Calculated properties

[LDA] CaZn in Pm-3m: DOS within ~0.4 eV of E_F = 0.698 states/eV per atom
[HSE06] CoNi2 in Cmcm: average volume per atom = 11 Å^3/atom
[PBEsol] Fe4Co3NiB4 in Amm2, #38: formation enthalpy = -0.3 eV atom⁻¹
[PBEsol+SOC] SrCu3Sn4O12 in Im-3: net magnetization = 0.1 μB/atom
[LDA] AuPd2Sn2 in Pmma, #51: formation enthalpy = -0.4 eV atom⁻¹
[r2SCAN+D3(BJ)] hafnium triselenide in Cmcm, #63: average volume per atom = 24 Å^3/atom
[r²SCAN] CaAgAuSiTe3Se in P1, #1: formation enthalpy = -0.6 eV atom⁻¹
[PET-OMat-S (machine-learned potential)] Ca2SbPO6 in Cmcm, #63: average volume per atom = 16 Å^3/atom
[SevenNet-l3i5 (machine-learned potential)] BiScO3 in Pcca: formation enthalpy = -2.3 eV atom⁻¹
[r²SCAN] Hg2Mg4S2Te3Se in Cm, #8: harmonic mean of the directional hole effective masses = 0.248 mₑ
[PBEsol] ScZn3AlO6 in R3m, #160: formation enthalpy = -2.3 eV atom⁻¹
[vdW-DF3-opt1] CaI2 in Pnma: average volume per atom = 39 Å^3/atom
[HSE06] ordered Na0.5Li0.5TaS2 in P-3m1, #164: theoretical bandgap = 1.1 eV
[r²SCAN] Ag2MnSeO6 in R3, #146, spins parallel: net magnetization = 0.3 μB/atom
[r2SCAN+D4] K3Na2AuO2Te in P-4m2, #115, +2% biaxial strain in the (001) plane, other dimensions held: effective mass of electrons = 1.03 mₑ
[r²SCAN] Cs5AuAs2 in R-3m (remark: without LO-TO splitting): highest Γ-point phonon frequency = 187 cm^-1
[r2SCAN+rVV10] Cs3BiAs6Se12 in P-3, #147 (remark: doubtful: it includes the strain energy of another functional's geometry): formation enthalpy = -0.5 eV atom⁻¹
[r²SCAN] MnCo2InN in P4/mmm, #123, +1.6% uniaxial strain along [001] (remark: doubtful): strain energy E_s = 2.918 meV atom⁻¹, uniaxial tensile stress (negative in compression) = 4.883 GPa
[HSE06] SrAuO2 in C2/m: average volume per atom = 16 Å^3/atom
[r2SCAN+rVV10] PtSnSe3 in C2/m, #12: theoretical bandgap = 1.0 eV
[SevenNet-0 (machine-learned potential)] ordered Sn0.6Si0.4 in Imma, #74: Voigt–Reuss–Hill shear modulus = 15.50 GPa, VRH-averaged elastic modulus E = 42.32 GPa, Poisson's ratio (Hill) = 0.365, empirically estimated Vickers hardness = 2.341 GPa, v_L (polycrystal) = 3.945 km/s, polycrystalline transverse sound velocity = 1.820 km/s
[HSE06] CsNaO8BrCl in R3m: ρ_calc = 3.268 g/cm^3, average nearest-neighbor distance ⟨d_NN⟩ = 1.740 Å, cell length a = 5.766 Å, c-axis length = 21.14 Å, average of the 6 shortest interatomic distances from the Na site = 2.567 Å
[r2SCAN+D3(BJ)] CN6O in Pnma, #62, +2.25% biaxial strain in the (001) plane, other dimensions held (remark: doubtful: the pseudopotential, basis or grid may have caused an error): strain energy E_s = -0.146 meV atom⁻¹, ⟨σ_∥⟩ (tension positive) = 0.611 GPa
[PET-OMAD-S (machine-learned potential)] Cu2ZnPbS4 in P-42m, #111: lowest zone-center optical phonon frequency (negative if imaginary) = 70.46 cm^-1
[r²SCAN] Co2BiSbO6 in R-3, #148, no spin: average volume per atom = 13 Å^3/atom
[r²SCAN] SrGeF in R-3m, #166: harmonic mean of the directional hole effective masses = 0.870 mₑ, Voigt–Reuss–Hill shear modulus = 38.42 GPa, VRH-averaged elastic modulus E = 95.43 GPa, Poisson's ratio (Hill) = 0.242, v_L (polycrystal) = 4.874 km/s
[HSE06] zirconium silicate in I41/amd, #141: formation enthalpy = -3.3 eV atom⁻¹ [observed: formation enthalpy -2033.4 kJ/mol (zircon)]
[r²SCAN] 1T-titanium disulfide (remark: doubtful: the gap is so narrow that the bands may be crossed or inverted): theoretical minimum vertical band gap = 0.606 eV
[MACE-MPA-0+D3(BJ) (machine-learned potential)] ScInTe3 in Cmc21, #36, -1.5% uniaxial strain along [100]: average volume per atom = 32 Å^3/atom
[r²SCAN] NaLi2Ba3SbBi2 in Cm (remark: doubtful: it includes the strain energy of another functional's geometry): formation enthalpy = -1.0 eV atom⁻¹
[HISS] iron(III) iodide in R-3, #148: theoretical bandgap = 1.7 eV
[PBEsol] YCu2BiO2Se2 in Cm, #8: formation enthalpy = -1.4 eV atom⁻¹